Calculated properties

Pt₄CuGa [C2/m] | r2SCAN | optical dielectric constant (real part, 633 nm): -10 | imaginary dielectric function ε2(633 nm): 19